Computed values

gaseous GeH2(SMe2), name: (dimethyl sulfide)dihydridogermanium / G0W0@ωB97X-D3(BJ)//ωB97X-D3(BJ) (remark: not checked against measurements) / ionization energy of occupied level 10, counted from the highest, degenerate levels grouped: 20.7 eV / ionization energy of occupied level 11, counted from the highest, degenerate levels grouped: 23.7 eV / ionization energy of occupied level 12, counted from the highest, degenerate levels grouped: 26.1 eV